Relaxed structures from a DFT study of gaseous GaMe2(hmds); name: (bis(trimethylsilyl)amido)dimethylgallium

They can include metastable forms and fragments. An ion may have rearranged or come apart. Learned potentials proposed many of the starting structures.

The neutral form of GaMe2(hmds) (8 C, 1 Ga, 24 H, 1 N and 2 Si atoms, singlet), relaxed in ωB97X-D3(BJ):
36
pbc="F F F"
Ga 0.602 -1.338 1.272
C 0.944 -3.167 0.634
H 0.316 -3.895 1.174
H 1.994 -3.44 0.831
H 0.756 -3.275 -0.444
C 0.846 -0.816 3.152
H 0.609 0.243 3.326
H 0.192 -1.427 3.796
H 1.882 -1.001 3.48
C -0.018 2.777 1.001
Si 0.868 1.446 0.025
C 1.12 2.048 -1.734
C 2.573 1.197 0.778
N 0.027 -0.056 0.052
Si -1.307 -0.466 -0.957
C -2.271 -1.863 -0.146
C -0.766 -1.035 -2.658
C -2.483 0.983 -1.146
H -0.171 2.458 2.045
H -1.007 2.996 0.57
H 0.561 3.715 1.014
H 1.673 3.002 -1.732
H 0.17 2.217 -2.262
H 1.705 1.319 -2.316
H 3.116 0.379 0.275
H 2.531 0.975 1.855
H 3.178 2.111 0.657
H -1.707 -2.807 -0.121
H -2.56 -1.603 0.887
H -3.201 -2.055 -0.705
H -1.63 -1.341 -3.269
H -0.082 -1.895 -2.582
H -0.237 -0.234 -3.196
H -2.88 1.294 -0.166
H -3.337 0.697 -1.782
H -2.003 1.858 -1.609

The cation of GaMe2(hmds) (8 C, 1 Ga, 24 H, 1 N and 2 Si atoms, charge +1, doublet), relaxed in ωB97X-D3(BJ):
36
pbc="F F F"
Ga -1.19 -0.994 -1.211
C -0.629 -2.839 -1.44
H -1.317 -3.5 -0.888
H 0.39 -3.01 -1.067
H -0.675 -3.124 -2.502
C -2.63 0.171 -1.795
H -2.309 1.222 -1.826
H -3.474 0.093 -1.091
H -2.994 -0.123 -2.79
C -1.428 1.753 1.731
Si -0.562 0.107 1.696
C 0.881 -0.003 2.855
C -1.75 -1.315 1.899
N 0.008 -0.032 0.003
Si 1.476 0.615 -0.799
C 1.7 2.381 -0.28
C 2.855 -0.511 -0.264
C 1.108 0.447 -2.621
H -1.898 1.878 2.721
H -2.223 1.815 0.972
H -0.729 2.588 1.58
H 0.517 0.082 3.892
H 1.607 0.807 2.692
H 1.403 -0.968 2.766
H -1.252 -2.288 1.771
H -2.188 -1.302 2.909
H -2.601 -1.256 1.197
H 1.867 2.475 0.803
H 2.584 2.797 -0.791
H 0.833 3 -0.558
H 2.64 -1.564 -0.498
H 3.062 -0.423 0.812
H 3.769 -0.226 -0.811
H 1.972 0.783 -3.216
H 0.928 -0.602 -2.918
H 0.248 1.062 -2.932

The anion of GaMe2(hmds) (8 C, 1 Ga, 24 H, 1 N and 2 Si atoms, charge -1, doublet), relaxed in ωB97X-D3(BJ):
36
pbc="F F F"
Ga 2.01 0.126 0.69
C 2.77 1.009 -0.977
H 2.343 2.013 -1.155
H 3.865 1.121 -0.89
H 2.564 0.393 -1.87
C 2.226 1.209 2.392
H 1.374 1.026 3.071
H 2.277 2.294 2.187
H 3.149 0.922 2.924
C 0.697 -2.412 -1.526
Si -0.271 -1.806 -0.024
C -2.088 -2.134 -0.454
C 0.103 -2.964 1.413
N 0.057 -0.185 0.356
Si -0.87 1.152 -0.113
C -2.66 1.104 0.507
C -0.968 1.355 -1.991
C -0.196 2.775 0.565
H 0.471 -3.469 -1.755
H 0.447 -1.803 -2.41
H 1.78 -2.316 -1.345
H -2.432 -1.533 -1.312
H -2.754 -1.926 0.399
H -2.204 -3.199 -0.722
H -0.105 -4.015 1.145
H 1.161 -2.877 1.706
H -0.515 -2.699 2.287
H -3.268 0.341 -0.002
H -2.683 0.893 1.589
H -3.139 2.085 0.341
H -1.57 2.234 -2.28
H -1.417 0.463 -2.46
H 0.046 1.476 -2.407
H -0.197 2.769 1.667
H 0.833 2.972 0.233
H -0.836 3.606 0.223

The neutral form of GaMe(hmds) (7 C, 1 Ga, 21 H, 1 N and 2 Si atoms, doublet), relaxed in ωB97X-D3(BJ):
32
pbc="F F F"
Ga -0.42 -0.45 -2.311
C 1.156 -1.23 -3.271
H 0.95 -2.277 -3.544
H 1.344 -0.667 -4.198
H 2.05 -1.189 -2.63
C 0.533 -2.857 -0.192
Si 0.57 -1.133 0.555
C 2.359 -0.627 0.785
C -0.249 -1.261 2.236
N -0.268 -0.028 -0.488
Si -0.988 1.441 0.089
C -2.617 1.143 0.963
C -1.324 2.576 -1.369
C 0.179 2.347 1.245
H 1.123 -2.935 -1.117
H 0.954 -3.58 0.525
H -0.499 -3.175 -0.411
H 2.437 0.358 1.269
H 2.901 -1.356 1.41
H 2.875 -0.565 -0.187
H -0.283 -0.304 2.776
H 0.314 -1.975 2.861
H -1.28 -1.636 2.143
H -2.493 0.539 1.874
H -3.083 2.1 1.253
H -3.318 0.613 0.299
H -2.064 2.148 -2.064
H -1.723 3.54 -1.013
H -0.403 2.79 -1.938
H 0.426 1.766 2.145
H 1.122 2.592 0.731
H -0.281 3.292 1.575

The cation of GaMe(hmds) (7 C, 1 Ga, 21 H, 1 N and 2 Si atoms, charge +1, singlet), relaxed in ωB97X-D3(BJ):
32
pbc="F F F"
Ga -1.842 0.274 -0.051
C -3.726 0.55 -0.102
H -4.176 0.163 0.824
H -4.155 0.025 -0.967
H -3.933 1.627 -0.184
C 1.825 2.157 0.701
Si 0.64 0.878 1.332
C -0.87 1.689 2.125
C 1.449 -0.312 2.502
N -0.108 0.013 -0.009
Si 0.451 -1.042 -1.308
C 1.639 -0.137 -2.407
C 1.188 -2.593 -0.607
C -1.167 -1.407 -2.205
H 2.676 1.687 0.184
H 2.233 2.749 1.535
H 1.342 2.851 -0.005
H -1.605 0.956 2.507
H -1.381 2.403 1.45
H -0.58 2.288 3.003
H 1.836 0.22 3.387
H 0.75 -1.088 2.85
H 2.304 -0.815 2.024
H 1.919 -0.763 -3.269
H 1.209 0.801 -2.793
H 2.566 0.112 -1.867
H 2.101 -2.373 -0.033
H 1.468 -3.286 -1.416
H 0.485 -3.116 0.061
H -1.639 -0.499 -2.626
H -1.9 -1.938 -1.567
H -1.001 -2.073 -3.067

The anion of GaMe(hmds) (7 C, 1 Ga, 21 H, 1 N and 2 Si atoms, charge -1, singlet), relaxed in ωB97X-D3(BJ):
32
pbc="F F F"
Ga -0.921 -0.783 -2.328
C 0.989 -1.108 -3.126
H 1.048 -2.085 -3.646
H 1.131 -0.328 -3.902
H 1.831 -1.03 -2.415
C 0.552 -2.906 -0.174
Si 0.57 -1.147 0.51
C 2.385 -0.673 0.743
C -0.149 -1.31 2.258
N -0.3 -0.082 -0.471
Si -0.953 1.39 0.038
C -2.618 1.217 0.914
C -1.237 2.558 -1.416
C 0.18 2.341 1.224
H 1.09 -2.98 -1.131
H 1.026 -3.599 0.543
H -0.483 -3.247 -0.342
H 2.474 0.309 1.235
H 2.921 -1.417 1.359
H 2.888 -0.606 -0.235
H -0.165 -0.349 2.796
H 0.444 -2.023 2.857
H -1.185 -1.683 2.208
H -2.518 0.625 1.839
H -3.051 2.198 1.176
H -3.323 0.689 0.251
H -1.956 2.124 -2.129
H -1.629 3.531 -1.072
H -0.293 2.737 -1.958
H 0.39 1.779 2.148
H 1.146 2.559 0.737
H -0.283 3.301 1.51
